- Ru₁₂RhPd (space group P2/m, no. 10): r2SCAN+SOC electronic density of states near the Fermi level (within about 0.4 eV) 1.061 states/eV per atom
- Rh5Pt (space group P-62m), neutral Pt vacancy, 36-atom cell: r2SCAN+rVV10 electronic density of states near the Fermi level (within about 0.4 eV) 1.652 states/eV per atom
- V₁₀Ge₇ (space group P3̄1m, no. 162): HISS electronic density of states near the Fermi level (within about 0.4 eV) 0.454 states/eV per atom
- Pt₃Rh₂ (space group I4/mmm, no. 139), neutral Pt vacancy (next to 4 Pt and 8 Rh), 45-atom supercell: WC electronic density of states near the Fermi level (within about 0.4 eV) 1.538 states/eV per atom
- Ni₄CoFe₂ (space group R3m, no. 160), Ni-site Al (site 3 of 4), 6.25% Al substitution: DFT (r2SCAN) electronic density of states near the Fermi level (within about 0.4 eV) 0.893 states/eV per atom, near-EF spin polarization -65.26 %, total spin magnetic moment of the cell 38.39 μB, maximum spin magnetic moment on a single atom 2.817 μB
- Ga₇Ni₅Sc (space group C2, no. 5), neutral antisite Sc on the Ga sublattice (next to 5 Ga, 5 Ni and 2 Sc), 26-atom supercell: hybrid DFT (HSE06) electronic density of states near the Fermi level (within about 0.4 eV) 0.344 states/eV per atom
- Nb₅C₄N (space group R3̄m, no. 166), N-site O, 1-in-4 replacement: DFT (r2SCAN) electronic density of states near the Fermi level (within about 0.4 eV) 0.363 states/eV per atom
- VTa₂TiSi₈ (space group C2, no. 5), neutral Si vacancy (next to 2 Si, 2 Ti and 2 V), 36-atom supercell: DFT (r2SCAN) electronic density of states near the Fermi level (within about 0.4 eV) 0.380 states/eV per atom